Relaxed structures from a DFT study of interstitial Ge near the interface of HfO2/SiO2 on Si0.75Ge0.25(001) strained to Si

They can include metastable forms and reference structures, such as a clean host or a free molecule. Learned potentials proposed many of the starting structures, and made any amorphous part.

A periodic cell (Ge23H4Hf33O130Si100, charge +2), relaxed in r2SCAN:
290
Lattice="10.8885 0 0 0 10.8885 0 1.0626 -0.3853 38.1647" pbc="T T T"
O 2.833 2.754 0.058
O 8.287 8.16 0.102
Si 9.442 9.31 0.19
Si 1.567 1.745 0.334
Si 4.025 3.825 0.305
Si 1.929 7.119 0.346
Si 4.051 9.449 0.316
Si 7.207 6.995 0.404
Si 7.5 1.819 0.484
Si 9.136 3.594 0.481
Si 0.179 8.177 1.519
Ge 2.801 0.086 1.58
Si 8.501 0.073 1.644
Si 5.682 2.766 1.644
Si 3.062 5.559 1.639
Ge 5.57 8.198 1.629
Ge 8.297 5.403 1.738
Ge 0.053 2.772 1.769
Si 4.287 1.376 2.968
Ge 1.554 4.204 3.006
Si 9.794 6.792 2.978
Si 1.516 9.52 2.987
Ge 7.024 9.617 2.974
Si 6.92 4.103 3.147
Si 4.345 6.82 3.126
Si 9.77 1.296 3.181
Si 5.614 0.036 4.386
Ge 2.93 2.745 4.38
Si 8.35 2.712 4.434
Si 0.202 5.522 4.444
Si 2.907 8.2 4.386
Ge 8.396 8.166 4.365
Si 0.254 -0.044 4.481
Si 5.65 5.474 4.527
Si 1.58 1.37 5.815
Si 6.973 1.374 5.761
Si 4.254 4.118 5.801
Si 9.733 4.1 5.783
Si 7.033 6.838 5.835
Si 1.561 6.86 5.771
Si 9.735 9.528 5.786
Si 4.28 9.554 5.78
Si 2.96 0.049 7.178
Ge 8.35 0.011 7.15
Si 0.204 2.738 7.169
Ge 5.609 2.724 7.155
Ge 2.9 5.489 7.18
Si 8.406 5.479 7.178
Si 5.651 8.201 7.179
Ge 11.06 8.157 7.186
Si 9.732 1.376 8.535
Ge 6.999 4.124 8.549
Si 4.289 1.377 8.595
Si 1.538 4.108 8.559
Si 4.313 6.826 8.557
Si 9.717 6.803 8.608
Si 7.004 9.541 8.571
Ge 1.567 9.571 8.553
Si 5.686 0.033 9.944
Si 11.031 0.006 9.925
Si 2.944 2.797 9.913
Ge 8.354 2.703 9.965
Si 5.63 5.472 9.957
Si 11.091 5.452 9.96
Ge 2.958 8.18 9.972
Si 8.355 8.188 9.955
Si 1.549 1.399 11.141
Si 9.697 4.12 11.294
Si 1.554 6.811 11.336
Si 6.98 6.834 11.298
Si 4.37 9.566 11.298
Si 6.995 1.345 11.407
Si 4.303 4.117 11.367
Si 9.689 9.547 11.363
Ge 2.951 0.109 12.527
Ge 11.051 2.661 12.562
Si 2.97 5.536 12.714
Ge 8.328 5.478 12.713
Si 11.089 8.182 12.694
Si 8.328 -0.023 12.811
Si 5.654 2.734 12.774
Ge 5.678 8.194 12.768
Ge 1.555 4.078 13.893
Si 1.638 9.595 13.885
Si 4.282 1.333 14.088
Si 9.762 1.317 14.073
Si 9.739 6.851 14.091
Si 6.978 4.102 14.171
Si 4.227 6.913 14.195
Ge 7.027 9.527 14.365
Si 2.632 2.506 15.246
Si 0.538 0.173 15.317
Si 8.706 2.966 15.337
Si 10.916 5.214 15.253
Si 3.247 8.768 15.369
Si 5.046 10.422 15.42
Si 5.829 5.756 15.465
Si 8.249 7.833 15.646
O 1.558 1.377 15.742
O 9.812 4.1 15.8
O 7.055 6.751 15.881
H 0.801 5.824 16.352
O 3.06 3.313 16.581
O 8.167 2.185 16.662
O 11.179 10.235 16.712
H 5.29 -0.032 16.825
O 2.457 8.634 16.827
O 5.105 5.41 16.878
O 8.892 8.072 17.134
Si 1.264 9.352 17.693
O 6.464 3.542 18.034
Si 2.587 3.378 18.131
Si 7.849 2.709 18.166
O 1.06 3.967 18.228
O 10.025 5.899 18.153
Si 5.308 4.645 18.283
Si 9.779 7.485 18.375
O 11.209 8.24 18.389
O 9.218 3.46 18.649
O 2.682 1.892 18.732
O 3.82 4.216 18.8
Si 10.495 4.48 18.809
O 1.96 10.257 18.834
O 7.44 1.491 19.117
O 5.951 5.567 19.448
Si 2.064 0.751 19.678
O 8.995 7.72 19.8
O 0.563 1.272 20.039
O 6.667 10.058 20.132
Si 7.53 0.534 20.404
O 10.724 4.729 20.378
O 9.126 0.247 20.587
O 2.928 0.562 21.024
Si 6.385 5.175 20.963
Si 10.388 1.022 21.204
O 7.83 4.521 21.235
Si 9.192 7.979 21.393
Hf 5.998 8.787 21.46
O 5.284 4.139 21.588
O 6.378 6.646 21.671
O 10.362 8.944 21.744
O 7.075 1.201 21.796
O 3.253 5.742 21.822
Hf 9.713 4.451 21.984
O 10.028 2.404 22.053
O 4.151 8.216 22.061
O 9.322 6.569 22.247
O 7.849 8.558 22.216
O 2.846 3.128 22.318
Si 3.889 4.347 22.344
O 1.549 7.683 22.307
O 11.048 0.27 22.484
Si 3.01 7.167 22.53
O 5.393 10.262 22.726
Hf 3.143 1.02 22.933
O 11.29 4.804 23.3
Hf 0.694 9.222 23.276
O 2.585 9.945 23.445
Hf 7.574 6.618 23.488
Hf 6.576 0.835 23.68
O 4.897 1.94 23.733
O 1.591 1.801 23.891
O 3.842 4.576 24.006
O 6.465 4.987 23.982
Hf 10.434 1.528 24.099
O 8.857 4.847 24.108
O 8.406 1.967 24.161
O 3.339 7.183 24.208
O 5.875 7.592 24.207
Hf 1.844 3.816 24.319
Hf 4.438 9.172 24.272
O 11.46 7.817 24.816
Hf 10.43 6.02 24.878
O 8.728 7.437 24.941
O 10.638 10.593 24.887
O 6.219 10.129 25.04
Hf 5.033 5.904 25.139
O 3.714 0.323 25.219
Hf 7.505 3.589 25.164
O 10.994 3.061 25.408
O 1.375 5.465 25.622
O 6.576 1.653 25.698
Hf 4.536 2.189 25.86
O 2.71 3.002 26.056
O 5.588 3.996 26.1
Hf 2.15 7.303 26.159
O 3.711 8.756 26.182
O 6.697 6.259 26.484
O 3.755 6.006 26.672
O 8.61 9.752 26.672
O 9.786 5.979 26.76
Hf 6.83 -0.258 26.892
Hf 8.299 7.567 26.926
Hf 10.526 10.409 26.932
O 1.455 0.765 27.017
O 1.277 9.106 27.025
Hf 3.023 10.463 27.046
O 7.993 3.737 27.065
O 9.925 1.44 27.187
Hf 0.935 2.706 27.289
O 4.68 0.894 27.514
O 6.5 8.802 27.703
Hf 6.503 4.901 28.038
O 1.925 6.879 28.229
O 9.973 7.922 28.18
O 7.261 1.113 28.342
O 10.387 3.894 28.361
Hf 8.872 2.478 28.518
O 2.231 3.775 28.484
O 4.891 3.662 28.626
Hf 3.372 5.459 28.64
O 8.022 6.146 28.707
Hf 9.955 5.84 28.888
O 5.217 6.377 29.007
O 2.767 9.691 29.016
O 10.614 10.317 29.033
Hf 0.828 8.497 29.123
Hf 5.59 1.866 29.333
O 0.917 1.845 29.527
Hf 5.782 8.309 29.522
O 7.286 3.442 29.556
O 5.401 10.45 29.806
O 3.731 1.483 30.07
Hf 2.355 2.943 30.345
O 11.057 6.926 30.286
O 9.261 1.855 30.433
O 2.899 5.106 30.548
O 7.397 8.193 30.519
Hf 10.887 0.47 30.737
Hf 3.599 10.339 30.653
O 9.531 4.637 30.901
O 4.412 8.437 31.041
O 0.925 9.345 31.047
O 5.849 2.481 31.396
Hf 7.927 3.21 31.523
O 1.95 0.831 31.771
O 1.056 3.667 31.813
Si 10.572 4.477 32.109
Si 7.719 8.408 32.081
O 3.497 3.366 32.237
O 7.096 4.906 32.238
Hf 11.163 7.845 32.269
O 2.398 7.189 32.424
O 9.175 7.856 32.392
O 9.877 0.082 32.456
O 7.448 9.95 32.463
Hf 2.494 5.16 32.584
Si 4.827 2.58 32.656
O 7.798 1.705 32.809
O 11.231 5.787 32.785
O 6.516 7.579 32.907
O 3.24 9.817 32.855
Hf 4.078 7.936 33.05
Si 8.397 0.24 33.075
Si 2.754 0.447 33.145
O 4.259 1.116 33.097
O 4.747 5.924 33.123
O 9.764 3.558 33.221
Si 6.394 5.931 33.219
O 5.429 3.3 34.011
O 11.268 8.652 34.105
O 1.928 0.727 34.475
O 2.441 5.192 34.588
O 8.222 0.052 34.707
O 7.2 5.825 34.666
Si 9.975 3.399 34.864
O 3.461 7.613 34.981
O 11.492 2.839 35.224
O 8.767 2.503 35.435
O 9.665 4.885 35.428
O 9.307 7.442 35.416
O 3.454 2.523 35.51
Si 5.067 2.744 35.494
Si 2.452 6.471 35.549
Si 10.802 8.126 35.536
Si 1.925 1.906 35.583
Si 8.537 6.04 35.589
Si 7.798 1.226 35.72
O 6.176 1.585 35.754
O 11.875 6.984 36.003
O 5.366 3.836 36.773
Ge 5.247 5.916 36.842
O 10.814 9.225 36.767
O 3.028 5.897 37.031
O 1.838 1.23 37.055
O 7.865 5.967 37.095
O 8.125 0.75 37.222
H 5.748 9.592 37.243
H 10.717 3.642 37.336
O 3.98 7.955 38.007

A periodic cell (Ge23H4Hf33O130Si100, charge +2), relaxed in r2SCAN:
290
Lattice="10.8885 0 0 0 10.8885 0 1.0626 -0.3853 38.1647" pbc="T T T"
O 2.883 2.785 0.005
O 8.279 8.108 0.053
Si 9.444 9.263 0.188
Si 1.62 1.771 0.325
Si 4.062 3.854 0.324
Si 1.945 7.079 0.312
Si 4.043 9.415 0.292
Si 7.513 1.792 0.487
Si 9.151 3.567 0.477
Si 7.195 6.991 0.482
Si 0.205 8.15 1.508
Si 8.515 0.043 1.638
Ge 2.824 0.083 1.556
Si 5.703 2.755 1.643
Ge 8.318 5.373 1.745
Si 3.057 5.55 1.661
Ge 5.552 8.203 1.656
Ge 0.082 2.763 1.76
Si 4.294 1.373 2.964
Ge 1.562 4.198 3.017
Si 9.804 6.794 2.979
Si 1.514 9.526 2.97
Ge 7.034 9.616 2.988
Si 4.336 6.811 3.145
Si 9.783 1.288 3.168
Si 6.924 4.094 3.156
Si 5.617 0.038 4.389
Ge 2.94 2.737 4.382
Si 8.361 2.705 4.429
Si 0.208 5.515 4.445
Si 2.903 8.21 4.383
Ge 8.402 8.156 4.37
Si 0.263 -0.045 4.477
Si 5.655 5.471 4.534
Si 1.587 1.365 5.817
Si 6.985 1.37 5.762
Si 4.261 4.11 5.806
Si 9.74 4.093 5.785
Si 7.04 6.831 5.844
Si 1.566 6.861 5.771
Si 9.744 9.525 5.787
Si 4.283 9.552 5.783
Ge 8.359 0.006 7.149
Si 2.967 0.046 7.18
Si 0.211 2.734 7.17
Ge 5.618 2.718 7.156
Ge 2.906 5.487 7.175
Si 8.415 5.471 7.18
Si 5.655 8.198 7.179
Ge 11.068 8.153 7.186
Si 9.739 1.373 8.538
Si 4.296 1.373 8.597
Si 1.544 4.107 8.558
Ge 7.005 4.12 8.552
Si 4.317 6.823 8.559
Si 9.724 6.799 8.61
Si 7.01 9.538 8.572
Ge 1.572 9.569 8.556
Si 5.692 0.03 9.943
Si 11.038 0.004 9.922
Si 2.951 2.796 9.909
Ge 8.36 2.7 9.962
Si 11.096 5.448 9.959
Si 5.635 5.47 9.954
Ge 2.963 8.177 9.969
Si 8.361 8.184 9.952
Si 1.555 1.398 11.141
Si 9.702 4.116 11.295
Si 1.56 6.807 11.336
Si 6.985 6.832 11.299
Si 4.375 9.564 11.299
Si 7.001 1.343 11.406
Si 4.311 4.115 11.366
Si 9.695 9.544 11.362
Ge 2.959 0.109 12.517
Ge 11.056 2.659 12.554
Si 2.976 5.533 12.71
Ge 8.334 5.477 12.705
Si 11.095 8.18 12.69
Si 8.335 -0.025 12.808
Si 5.661 2.731 12.771
Ge 5.682 8.191 12.759
Ge 1.561 4.073 13.89
Si 1.646 9.596 13.88
Si 4.288 1.33 14.086
Si 9.768 1.317 14.072
Si 9.744 6.85 14.089
Si 6.984 4.102 14.168
Si 4.234 6.91 14.192
Ge 7.032 9.524 14.361
Si 2.638 2.502 15.237
Si 10.92 5.212 15.243
Si 0.544 0.173 15.307
Si 8.712 2.967 15.328
Si 3.254 8.765 15.361
Si 5.051 10.416 15.413
Si 5.835 5.756 15.455
Si 8.25 7.833 15.637
O 1.567 1.374 15.745
O 9.818 4.1 15.804
O 7.06 6.749 15.886
H 0.805 5.822 16.344
O 3.066 3.311 16.575
O 8.172 2.189 16.659
O 11.182 10.236 16.706
H 5.292 -0.038 16.819
O 2.464 8.635 16.824
O 5.109 5.407 16.871
O 8.892 8.074 17.131
Si 1.267 9.351 17.681
O 6.47 3.545 18.045
Si 2.591 3.378 18.12
Si 7.854 2.711 18.159
O 1.064 3.967 18.229
O 10.026 5.9 18.154
Si 5.308 4.646 18.275
Si 9.782 7.488 18.366
O 11.212 8.242 18.387
O 2.684 1.895 18.73
O 9.221 3.46 18.656
O 3.822 4.216 18.797
Si 10.499 4.481 18.801
O 1.958 10.255 18.832
O 7.448 1.493 19.116
O 5.945 5.571 19.446
Si 2.061 0.752 19.666
O 9.001 7.721 19.799
O 0.56 1.275 20.033
O 6.665 10.063 20.133
Si 7.529 0.539 20.402
O 10.725 4.73 20.374
O 9.123 0.246 20.599
O 2.922 0.566 21.02
Si 6.376 5.176 20.957
Si 10.39 1.024 21.199
O 7.823 4.529 21.243
Si 9.19 7.979 21.39
Hf 5.994 8.785 21.449
O 5.278 4.139 21.589
O 6.364 6.645 21.672
O 7.069 1.207 21.794
O 3.246 5.746 21.823
O 10.35 8.951 21.758
Hf 9.711 4.456 21.972
O 10.026 2.406 22.052
O 4.147 8.221 22.072
O 7.841 8.551 22.211
O 2.836 3.134 22.317
Si 3.882 4.35 22.341
O 9.323 6.571 22.251
O 1.543 7.689 22.309
O 11.059 0.278 22.481
Si 3.004 7.17 22.531
O 5.399 10.257 22.725
Hf 3.13 1.025 22.921
O 11.282 4.807 23.3
Hf 0.691 9.229 23.275
O 2.584 9.952 23.448
Hf 7.566 6.615 23.48
Hf 6.57 0.837 23.673
O 4.888 1.937 23.729
O 1.587 1.808 23.896
O 3.836 4.576 24.006
O 6.457 4.986 23.987
Hf 10.429 1.536 24.089
O 8.849 4.85 24.112
O 8.4 1.97 24.162
O 3.33 7.183 24.212
O 5.869 7.59 24.211
Hf 1.837 3.821 24.318
Hf 4.437 9.172 24.268
O 11.453 7.825 24.819
Hf 10.421 6.027 24.871
O 8.714 7.44 24.939
O 10.631 10.602 24.886
O 6.21 10.132 25.044
Hf 5.024 5.906 25.139
O 3.706 0.328 25.23
Hf 7.501 3.592 25.163
O 10.985 3.063 25.409
O 1.364 5.471 25.622
O 6.567 1.657 25.697
Hf 4.528 2.192 25.854
O 2.703 3.009 26.059
O 5.582 4 26.106
Hf 2.143 7.308 26.156
O 3.703 8.759 26.182
O 6.683 6.27 26.491
O 3.746 6.008 26.675
O 8.603 9.758 26.671
O 9.776 5.986 26.757
Hf 6.825 -0.251 26.891
Hf 8.289 7.574 26.922
Hf 10.521 10.416 26.927
O 1.448 0.769 27.024
O 1.271 9.113 27.029
Hf 3.02 10.468 27.045
O 7.984 3.743 27.068
O 9.918 1.445 27.193
Hf 0.927 2.71 27.285
O 4.672 0.906 27.521
O 6.495 8.815 27.719
Hf 6.493 4.909 28.035
O 1.912 6.881 28.229
O 9.964 7.929 28.178
O 7.251 1.122 28.347
O 10.38 3.9 28.363
Hf 8.863 2.488 28.515
O 2.221 3.778 28.487
O 4.882 3.672 28.633
Hf 3.359 5.462 28.639
O 8.016 6.147 28.707
Hf 9.948 5.848 28.878
O 5.2 6.386 29.013
O 2.771 9.688 29.022
O 10.606 10.321 29.034
Hf 0.822 8.502 29.118
Hf 5.578 1.876 29.33
O 0.908 1.85 29.534
Hf 5.753 8.316 29.527
O 7.278 3.452 29.564
O 5.388 10.458 29.82
O 3.725 1.491 30.08
Hf 2.346 2.949 30.346
O 11.046 6.933 30.285
O 9.249 1.865 30.438
O 7.352 8.154 30.542
O 2.892 5.11 30.553
Hf 10.88 0.473 30.734
Hf 3.587 10.345 30.662
O 9.513 4.637 30.908
O 0.923 9.352 31.044
O 4.403 8.448 31.074
O 5.84 2.517 31.4
Hf 7.925 3.201 31.522
O 1.944 0.839 31.774
O 1.042 3.674 31.811
Si 10.558 4.48 32.111
Si 7.704 8.394 32.091
O 3.481 3.37 32.253
O 7.154 4.912 32.335
Hf 11.145 7.852 32.258
O 9.862 0.078 32.447
O 2.363 7.2 32.439
O 9.158 7.836 32.385
O 7.437 9.938 32.459
Hf 2.467 5.161 32.587
Si 4.819 2.594 32.66
O 7.784 1.695 32.804
O 11.208 5.791 32.791
O 3.215 9.831 32.888
O 6.53 7.571 32.968
Si 8.384 0.231 33.07
O 4.263 1.123 33.092
O 4.722 5.927 33.105
Hf 4.021 7.955 33.084
Si 2.749 0.472 33.15
O 9.764 3.551 33.229
Si 6.348 5.934 33.217
O 5.441 3.316 34.01
O 11.194 8.701 34.08
O 1.932 0.781 34.477
O 2.441 5.167 34.579
O 8.21 0.038 34.701
O 7.044 5.818 34.799
Si 9.973 3.382 34.865
O 3.443 7.566 34.998
O 11.498 2.874 35.235
O 8.776 2.479 35.434
O 9.598 4.871 35.424
O 9.243 7.448 35.395
O 3.479 2.566 35.515
Si 5.092 2.764 35.5
Si 10.766 8.135 35.504
Si 1.947 1.952 35.592
Si 8.523 6.042 35.596
Si 2.42 6.425 35.58
Si 7.797 1.207 35.724
O 6.18 1.587 35.749
O 11.804 6.951 35.891
Ge 5.713 5.916 36.579
O 5.478 3.892 36.747
O 10.792 9.196 36.758
O 1.868 1.263 37.053
O 2.869 5.862 37.06
O 7.762 5.971 37.1
O 8.123 0.73 37.221
H 5.768 9.537 37.222
H 10.703 3.634 37.327
O 3.98 7.927 37.99

A periodic cell (Ge23H4Hf33O130Si100, charge +2), relaxed in r2SCAN:
290
Lattice="10.8885 0 0 0 10.8885 0 1.0626 -0.3853 38.1647" pbc="T T T"
O 2.799 2.72 0.075
O 8.244 8.098 0.114
Si 4.004 3.817 0.235
Si 9.392 9.251 0.237
Si 1.53 1.728 0.319
Si 7.17 6.914 0.406
Si 7.457 1.773 0.488
Si 9.091 3.546 0.503
Si 1.859 6.959 0.467
Si 3.902 9.293 0.451
Ge 2.695 0.045 1.599
Si 5.628 2.73 1.615
Si 0.142 8.127 1.578
Si 8.445 0.024 1.661
Si 3.042 5.432 1.712
Ge 5.537 8.095 1.661
Ge 10.903 2.72 1.771
Ge 8.252 5.349 1.769
Si 4.255 1.328 2.956
Ge 1.5 4.147 3.041
Si 9.74 6.738 3.02
Si 1.452 9.473 3.043
Ge 6.96 9.572 2.99
Si 9.72 1.255 3.191
Si 6.862 4.04 3.158
Si 4.291 6.75 3.172
Si 5.562 -0.004 4.399
Ge 2.888 2.679 4.386
Si 8.303 2.672 4.447
Ge 8.34 8.122 4.384
Si 2.869 8.155 4.417
Si 0.157 5.461 4.472
Si 0.195 10.817 4.516
Si 5.615 5.417 4.556
Si 1.544 1.327 5.84
Si 6.932 1.328 5.773
Si 4.211 4.057 5.815
Si 9.685 4.053 5.809
Si 1.518 6.81 5.792
Si 4.241 9.513 5.804
Si 9.684 9.481 5.808
Si 6.994 6.789 5.861
Si 2.924 0.006 7.199
Ge 8.309 -0.028 7.166
Ge 5.573 2.678 7.169
Si 11.056 2.7 7.187
Ge 2.866 5.442 7.189
Si 8.371 5.437 7.2
Ge 11.024 8.114 7.197
Si 5.614 8.159 7.196
Si 4.256 1.336 8.612
Si 9.696 1.338 8.55
Si 1.503 4.071 8.575
Ge 6.959 4.084 8.563
Si 4.276 6.784 8.57
Si 9.684 6.765 8.626
Ge 1.528 9.531 8.568
Si 6.968 9.502 8.588
Si 11 -0.027 9.931
Si 2.915 2.764 9.922
Si 5.656 -0.001 9.957
Ge 8.324 2.671 9.971
Si 5.598 5.438 9.965
Si 11.062 5.419 9.973
Ge 2.926 8.144 9.977
Si 8.326 8.155 9.965
Si 1.521 1.366 11.148
Si 9.668 4.086 11.304
Si 1.529 6.779 11.348
Si 6.951 6.802 11.307
Si 4.339 9.532 11.308
Si 6.969 1.315 11.416
Si 4.277 4.085 11.376
Si 9.662 9.517 11.372
Ge 2.929 0.081 12.525
Ge 11.028 2.632 12.558
Si 2.951 5.51 12.718
Ge 8.306 5.453 12.71
Si 11.069 8.161 12.698
Si 8.308 -0.048 12.817
Si 5.633 2.707 12.778
Ge 5.653 8.166 12.766
Ge 1.536 4.047 13.89
Si 1.618 9.574 13.895
Si 4.262 1.304 14.089
Si 9.745 1.295 14.08
Si 9.719 6.829 14.089
Si 6.958 4.08 14.173
Si 4.21 6.886 14.201
Ge 7.007 9.501 14.366
Si 2.621 2.486 15.237
Si 10.901 5.196 15.238
Si 0.526 0.162 15.32
Si 8.694 2.955 15.323
Si 3.235 8.745 15.366
Si 5.028 10.394 15.417
Si 5.819 5.739 15.458
Si 8.233 7.815 15.638
O 1.548 1.364 15.757
O 9.798 4.087 15.804
O 7.046 6.728 15.893
H 0.791 5.808 16.336
O 3.067 3.307 16.565
O 8.162 2.183 16.659
O 11.171 10.229 16.724
H 5.267 -0.06 16.823
O 2.454 8.623 16.835
O 5.098 5.398 16.879
O 8.883 8.061 17.13
Si 1.261 9.343 17.691
Si 2.599 3.37 18.111
O 6.481 3.554 18.062
Si 7.862 2.713 18.156
O 1.072 3.959 18.223
O 10.024 5.892 18.151
Si 5.31 4.646 18.282
Si 9.777 7.48 18.362
O 11.207 8.233 18.395
O 2.699 1.881 18.708
O 9.234 3.45 18.657
O 3.827 4.203 18.802
Si 10.509 4.475 18.793
O 1.955 10.245 18.844
O 7.458 1.488 19.103
O 5.943 5.581 19.45
Si 2.074 0.751 19.657
O 9.001 7.718 19.798
O 0.581 1.295 20.025
O 6.697 10.063 20.125
Si 7.555 0.543 20.389
O 10.744 4.734 20.365
O 9.149 0.258 20.591
O 2.938 0.577 21.012
Si 6.398 5.187 20.954
Si 10.412 1.04 21.191
O 7.848 4.545 21.236
Si 9.213 7.99 21.383
Hf 6.022 8.793 21.442
O 5.307 4.147 21.594
O 6.39 6.656 21.671
O 10.376 8.963 21.741
O 7.096 1.222 21.776
O 3.28 5.759 21.828
O 10.05 2.421 22.048
Hf 9.735 4.47 21.965
O 4.175 8.236 22.075
O 9.352 6.585 22.248
O 7.867 8.563 22.211
O 2.858 3.152 22.316
Si 3.912 4.361 22.344
O 1.571 7.701 22.303
O 11.086 0.295 22.472
Si 3.032 7.184 22.53
O 5.423 10.276 22.707
Hf 3.154 1.04 22.91
O 11.31 4.824 23.293
Hf 0.716 9.245 23.261
O 2.608 9.965 23.44
Hf 7.595 6.63 23.475
Hf 6.595 0.861 23.649
O 4.915 1.962 23.705
O 1.616 1.826 23.897
O 3.869 4.585 24.011
O 6.484 5.002 23.987
Hf 10.459 1.557 24.081
O 8.878 4.87 24.11
O 8.43 1.991 24.153
O 3.36 7.198 24.209
O 5.899 7.606 24.208
Hf 1.862 3.841 24.313
Hf 4.468 9.191 24.252
O 11.48 7.845 24.808
Hf 10.454 6.045 24.864
O 8.749 7.458 24.928
O 10.659 10.622 24.871
O 6.249 10.157 25.016
Hf 5.056 5.926 25.139
O 3.741 0.354 25.202
Hf 7.533 3.612 25.158
O 11.017 3.09 25.405
O 1.398 5.495 25.615
O 6.593 1.684 25.676
Hf 4.554 2.225 25.825
O 2.731 3.039 26.066
O 5.612 4.021 26.117
Hf 2.17 7.338 26.145
O 3.733 8.788 26.167
O 6.722 6.292 26.486
O 3.779 6.038 26.676
O 8.65 9.778 26.66
O 9.815 6.016 26.755
Hf 6.88 -0.211 26.851
Hf 8.336 7.59 26.907
Hf 10.563 10.45 26.912
O 1.479 0.804 27.001
O 1.299 9.141 27.01
Hf 3.052 10.504 27.017
O 8.019 3.771 27.061
O 9.95 1.476 27.176
Hf 0.964 2.748 27.285
O 4.692 0.955 27.495
O 6.522 8.851 27.655
Hf 6.532 4.936 28.039
O 1.951 6.924 28.22
O 9.998 7.944 28.194
O 7.284 1.155 28.318
O 10.41 3.932 28.357
Hf 8.899 2.515 28.502
O 2.244 3.847 28.501
Hf 3.41 5.517 28.636
O 4.906 3.739 28.665
O 8.053 6.17 28.709
Hf 9.986 5.875 28.894
O 5.252 6.441 29
O 2.784 9.738 28.992
O 10.645 10.349 29.018
Hf 0.853 8.529 29.116
Hf 5.618 1.91 29.317
O 0.942 1.888 29.504
Hf 5.837 8.372 29.467
O 7.312 3.461 29.553
O 5.435 10.514 29.78
O 3.746 1.537 30.038
Hf 2.367 2.986 30.335
O 11.105 6.955 30.3
O 9.292 1.879 30.42
O 7.459 8.264 30.458
O 2.895 5.239 30.571
Hf 3.62 10.417 30.604
Hf 10.905 0.499 30.716
O 9.559 4.671 30.913
O 4.446 8.489 30.967
O 0.947 9.371 31.043
O 5.881 2.469 31.391
Hf 7.959 3.202 31.518
O 1.945 0.906 31.733
O 1.106 3.717 31.815
Si 7.756 8.394 32.034
Si 10.613 4.51 32.112
O 3.559 3.439 32.194
O 7.055 4.871 32.213
Hf 11.194 7.879 32.278
O 9.883 0.046 32.415
O 9.204 7.835 32.362
O 7.455 9.913 32.488
Hf 2.571 5.24 32.554
O 2.435 7.269 32.616
Si 4.857 2.612 32.652
O 3.228 9.867 32.74
O 7.833 1.685 32.789
O 11.282 5.817 32.796
O 6.528 7.526 32.788
Hf 4.207 8.044 32.929
Si 8.416 0.216 33.065
Si 2.752 0.486 33.099
O 4.248 1.156 33.059
O 4.707 5.96 33.147
O 9.797 3.56 33.201
Si 6.369 5.898 33.195
O 5.432 3.325 34.014
O 11.198 8.65 34.148
O 1.909 0.736 34.427
O 7.156 5.818 34.638
O 8.269 0.039 34.697
O 2.395 5.121 34.657
Si 9.974 3.391 34.848
O 4.382 8.306 34.929
O 11.512 2.875 35.227
O 8.775 2.493 35.412
O 9.66 4.898 35.378
O 9.152 7.457 35.397
O 3.46 2.511 35.481
Si 5.092 2.769 35.522
Si 10.625 8.15 35.539
Si 1.943 1.893 35.563
Si 8.467 5.999 35.598
Si 7.794 1.215 35.697
O 6.181 1.548 35.662
Si 1.867 5.853 35.902
O 11.616 6.896 36.017
Ge 5.381 7.622 36.169
O 5.383 3.77 36.789
O 10.745 9.185 36.798
O 1.825 1.202 37.023
O 7.881 5.872 37.106
O 8.103 0.735 37.2
H 10.651 3.61 37.347
O 2.573 5.614 37.288
H 5.582 9.374 37.283
O 3.909 7.756 37.91
